DFT results

With DFT-LDA, we obtain for a neutral Hf monovacancy (site 2 of 2) in C1 Ga1 Hf2 in R3m, rhombohedral (28-atom supercell, referenced to the pure elements) (remark: doubtful: it includes the strain energy of another functional's geometry) a formation enthalpy of 5.5 eV. Calculations on a neutral P monovacancy in Al1 Cr6 P1 in Pm-3, cubic (32-atom supercell, referenced to the pure elements) with HSE (remark: doubtful: it includes the strain energy of another functional's geometry) yield a formation enthalpy of 5.1 eV. With HSE, we obtain for a neutral vanadium monovacancy in B3 V1 in R-3m, rhombohedral (in the vanadium-rich limit, using a cell of 32 atoms) (remark: doubtful: it includes the strain energy of another functional's geometry) a formation enthalpy of 5.7 eV. Calculations on a neutral Mn monovacancy in Al1 Au2 Mn1 in P4/mmm, tetragonal (32-atom supercell, referenced to the pure elements) with GGA-PBEsol (remark: not the ground state) yield a formation enthalpy of 0.1 eV. With OFR2, we obtain for a neutral H interstitial in F6 Li2 W1 in P-31m, trigonal (27-atom supercell, referenced to the pure elements) (remark: doubtful: it includes the strain energy of another functional's geometry) a formation enthalpy of 2.2 eV. Calculations on a neutral Sb monovacancy in As1 La2 Sb1 in P63/mmc, hexagonal (32-atom supercell, referenced to the pure elements) with r²SCAN+D3(BJ)-ATM yield a formation enthalpy of 3.3 eV. Calculations on a neutral Cl interstitial in Cs2RbAlCl6 in Fm-3m (30-atom cell, from the pure elements) with HSE yield a formation enthalpy of 1.1 eV. Calculations on a neutral Ni monovacancy (9-fold site) in Ga6 Ni4 Y1 in P-6m2, hexagonal (33-atom supercell, referenced to the pure elements) with HSE (remark: doubtful: it includes the strain energy of another functional's geometry) yield a formation enthalpy of 0.9 eV.